First-principles data

HISS gives a near-interface Si dangling-bond defect (three C neighbors) in the polar-face SiO<sub>2</sub>/4H-SiC stack after substitution of P for the undercoordinated atom (Si-face (0001) 4H-SiC under study at interface 1 with SiO<sub>2</sub>, defect depth 0.8 Å in the 4H-SiC) (remark: one site in one model; shallow levels aren't counted) a favored charge state with the Fermi energy at the 4H-SiC VBM of 2 e and a stable defect charge in the n-type limit (E<sub>F</sub> = E<sub>CBM</sub>) of 4H-SiC of 0.00 e.